Computed values

formula & symmetry & system & method & remark & result \\
\hline
α-cristobalite SiO2(101) with 4.9 NH2 per nm² & - & band of the symmetric N-H stretch of weakly hydrogen-bonded NH2 bonded to Si (the lower in wavenumber of 2 such; one mode per cell) at the reacting site before the step N-H* + Hf(NEtMe)4 → N-Hf(NEtMe)3* + HNEtMe, 1.6 nm² cell & DFT (PBEsol) & such values missed their lab check in r2SCAN+rVV10; one of several forms of this termination & harmonic wavenumber 3254 cm-1 \\
NH2/H-terminated AlN(10-10) (one NH2 on each surface Al, one H on each surface N) & - & band of the antisymmetric N-H stretch of weakly hydrogen-bonded NH2 bonded to Al (4 modes per cell) at the reacting site after the step N-H* + MoO2Cl2 → N-MoO2Cl* + HCl, 0.9 nm² supercell & rev-vdW-DF2 & the product may have lower forms & harmonic wavenumber (intensity-weighted mean) 3417 cm-1 \\
diamond cubic Si & Fd-3m & C on Si's site next to Te on Si's site, charge +1, C3v symmetry, local vibrational mode: the only one, 2-fold degenerate & DFT (r2SCAN) & - & harmonic wavenumber 708 cm-1; harmonic wavenumber (64-site cell, one k-point) 715 cm-1; harmonic wavenumber (¹³C in place of ¹²C at the defect's C) 686 cm-1 \\
fully passivated Ge(100)-2×1 with one OH on each dimer atom along one side of the row and one H on each along the other & - & band of the antisymmetric C-H stretch of CH3 bonded to C (6 modes per cell) at the reacting site after the step O-H* + Hf(NEtMe)4 → O-Hf(NEtMe)3* + HNEtMe, 1.3 nm² supercell & DFT (PBEsol) & the product may have lower forms & harmonic wavenumber (intensity-weighted mean) 3023 cm-1 \\
rutile SnO2 & P42/mnm & In on Sn's site next to interstitial H, charge 0, C1 symmetry, local vibrational mode: the highest of 3, mainly a stretch of O-H & PBEsol at r2SCAN's lattice & - & harmonic wavenumber 3116 cm-1 \\
alpha-Al2O3 & - & C–C complex (C_Al–C_O), charge -1, C1 symmetry, local vibrational mode: the 2nd highest of 3 & DFT (r2SCAN) & its lab check passed, but had no case like this & harmonic wavenumber 952 cm-1; harmonic wavenumber (¹³C in place of ¹²C at both of the defect's C) 928 cm-1 \\
β-phase Si3N4 (0001) surface with areal densities of 6.0 NH2/nm² and 6.0 NH/nm² & - & band of the rock of NH2 bonded to Si (mixed with the bend of NH bonded to two Si; 7 modes per cell) at the reacting site before the step N-MoF5* + N2H4 → N-MoF4(NHNH2)* + HF (earlier: MoF6 binds at N-H and loses F as HF; one surface proton had also moved), 1.5 nm² supercell & r2SCAN+rVV10 & such values missed their lab check in r2SCAN+rVV10; less sure, as it couples to atoms that were held & harmonic wavenumber (intensity-weighted mean) 836 cm-1; harmonic wavenumber with D in place of H 658 cm-1 \\
bare Ru(0001) & - & band of the skeletal bend at N bonded to two C, Hf and Ru (mixed with the rock of CH3 bonded to N; the higher in wavenumber of 2 such; 2 modes per cell) at the reacting site after the step Hf(NMe2)4 → Hf(NMe2)3* + NMe2*, 1.0 nm² cell & DFT (PBEsol) & such values missed their lab check in r2SCAN+rVV10; the product may have lower forms & harmonic wavenumber (intensity-weighted mean) 502 cm-1 \\
GaN(0001), with NH2 on three in four of the top Ga atoms and NH3 on the rest & - & band of the N-H stretch of hydrogen-bonded NH3 bonded to Ga (mixed with the N-H stretch of hydrogen-bonded NH2 bonded to Ga; the highest in wavenumber of 3 such; 3 modes per cell), 1.0 nm² cell & rev-vdW-DF2 & the slab has an unscreened polarization field & harmonic wavenumber (intensity-weighted mean) 3239 cm-1 \\
monoclinic HfO2 & P21/c & Sn–N complex (Sn_Hf–N_i), charge 0, at a 3-fold site of O, C1 symmetry, local vibrational mode: the only one, mainly a stretch of O-N & RPBE at r2SCAN's lattice & its lab check passed, but had no case like this & harmonic wavenumber 1152 cm-1 \\
4H-SiC & - & Si–O complex (Si_C–O_i), 4H polytype, charge +2, C1 symmetry, local vibrational mode: the highest of 5, mostly of atoms other than the defect's O and Si, in a phonon gap & RPBE at r2SCAN's lattice & its lab check passed, but had no case like this & harmonic wavenumber 705 cm-1 \\
cubic In2O3 & - & N–vacancy complex (N_O–V_In), charge +4, C1 symmetry, local vibrational mode: the highest of 6 found about its light atoms & RPBE at r2SCAN's lattice & its lab check passed, but had no case like this; further local modes may be missing & harmonic wavenumber 1448 cm-1 \\
gaseous AgF2⁻ & - & singlet, anion of: silver difluoride & ωB97X-D3(BJ) & - & harmonic wavenumber (mode 1 of 4 in ascending order) 128 cm-1; harmonic wavenumber (mode 2 of 4 in ascending order) 130 cm-1; harmonic wavenumber (mode 3 of 4 in ascending order) 389 cm-1; harmonic wavenumber (mode 4 of 4 in ascending order) 468 cm-1 \\